low-cristobalite SiO2 (101) facet terminated by single silanols at 4.9/nm², C atom (in C7H20HfN3; bonded to 3 H and C; one of 2 alike) of the adsorbed product of the step O-Hf(NEtMe)3* + MeNH2 → O-Hf(NHMe)(NEtMe)2* + HNEtMe (earlier: Hf(NEtMe)4 binds at O-H and loses NEtMe as HNEtMe), θ = 0.61 nm⁻² by PBEsol ΔSCF on r²SCAN+rVV10 geometries (remark: not checked against measurements; the product may have lower forms) → C 1s binding energy shift relative to C bonded to 3 H and one C in gas-phase Hf(NEtMe)4 -0.37 eV